Within PET-OMAD-S (machine-learned potential), a neutral Ti-on-Si antisite (Ti_Si) (next to 4 Mo, 2 Si and 4 Ti) in Ti₂Mo₄Si₅ (C2/c) (44-atom cell, from the pure elements) is found to have a formation energy of 1.84 eV.

Within LAK, a Si substitutional on In (Si_In) in chalcopyrite silver indium diselenide (I-42d) (1 in 10) is found to have a calculated widest gap near the Fermi level of 0.755 eV and a calculated gap between filled and empty levels of 0.000 eV. When undoped AgInSe2 (I-42d) is measured, the band gap is 1.18 eV.

Within PET-OMAD-S (machine-learned potential), Ag₂Cu₃ (I4/mmm) is found to have a lowest optical phonon at the zone centre (negative if imaginary) of 90.53 cm⁻¹.

RuNi4Al5 (C2/m) was studied in SevenNet-l3i5 (machine-learned potential), where its lowest optical phonon at the zone centre (negative if imaginary) equals 118.1 cm⁻¹.

Within hybrid DFT (HSE06), Hf4GaGeC2 (P-6m2) is found to have a density of states within about 0.4 eV of the Fermi level of 0.265 states/eV per atom.

Within r²SCAN+rVV10, a Mg substitutional on Ag (Mg_Ag) (next to 12 Ag) in NiAg₇ (Fm-3m) (1 in 28) is found to have a density of states within about 0.4 eV of the Fermi level of 0.337 states/eV per atom.

Within hybrid DFT (HSE06), neutral C at an interstitial site (Cᵢ) in KNbO₃ (potassium niobium oxide) (Amm2) (30-atom cell) is found to have a largest shift of a host atom of 0.771 Å.

Within DFT (r2SCAN), Cs substituting for K in K2B2ZrO6 (R-3m) (1 in 8) is found to have a substitution energy of 0.59 eV.

Within MACE-MPA-0 (machine-learned potential), a Cd substitutional on Ga (Cd_Ga) in Au₂GaSn₂ (Cmc2₁) (1 in 6) is found to have a substitution energy of 0.26 eV.

F substituting for O (site 1 of 3) in YIrO5 (C2/c) (1 in 20) was studied in hybrid DFT (HSE06) (remark: doubtful: it includes the strain energy of another functional's geometry), where its substitution energy equals -1.76 eV.

The (100) surface of LuFe₂Si₂ (I4/mmm) (3.9 Å film) was studied in DFT (r2SCAN) (remark: doubtful), where its surface energy equals 1.91 J/m2.

Within rVV10, a sheet of Hf2ZrNbS8 (Pm) (1 layer) is found to have a density of states within about 0.2 eV of the Fermi level of 0.373 states/eV per atom.

Within DFT (PBEsol), an I substitutional on S (I_S) (next to 1 Ca and 3 Mo) in CaMo₆S₈ (R-3) (12.5% I) is found to have a density of states within about 0.4 eV of the Fermi level of 0.430 states/eV per atom.

A neutral vacancy on the Sr sublattice (V_Sr) in SrPt₄Ge₂ (P4₂/mnm) (28-atom cell, from the pure elements) was studied in DFT (PBEsol), where its formation energy equals 2.87 eV.

The (100) surface of Ga₂Al₃As₃Sb₂ (I-4m2) (4.2 Å film) was studied in hybrid DFT (HSE06), where its electron affinity equals 3.54 eV.

Within DFT (r2SCAN), the (100) surface of Ru₂Ir₃Co₂ (C2/m) (13.0 Å film) is found to have a surface energy of 2.52 J/m2.

A neutral vacancy on the Mg sublattice (V_Mg) in MgPd₂Cu (P4/mmm) (32-atom cell, from the pure elements) was studied in DFT (r2SCAN), where its formation energy equals 2.42 eV.

SrMg₆In₂ (P4/mmm) was studied in AM05, where its density of states within about 0.4 eV of the Fermi level equals 0.427 states/eV per atom.

The (010) surface of Hg₂Zn₂S₃Se (Cm) (8.0 Å film) was studied in hybrid DFT (HSE06), where its calculated band gap equals 2.37 eV.

Within r²SCAN+D3(BJ), TiNbSi₄ (C2/m) is found to have a density of states within about 0.4 eV of the Fermi level of 0.374 states/eV per atom.

MgCu₂SiS₂TeSe (Cm) was studied in PBEsol+D3(BJ) (remark: doubtful), where its hole mass (harmonic mean over directions) equals 0.435 m_e.

The (110) surface of VMnFeCo (F-43m) (6.0 Å film) was studied in DFT (r2SCAN) (remark: doubtful), where its surface energy equals 2.47 J/m2.

Within AM05, Sb substituting for Si in Heusler MnCo2Si (Fm-3m) (1 in 8) (remark: doubtful: it includes the strain energy of another functional's geometry) is found to have a substitution energy of 2.03 eV.

Within DFT (r2SCAN), an Ag substitutional on Al (Ag_Al) in A15 triniobium aluminide (1 in 8) is found to have a substitution energy of 1.48 eV.